DFT-PBE run on intermetallic CuZr [Cm] finished: mean density of states in a window of roughly ±0.2 eV centred on E_F = 0.992 states/eV per atom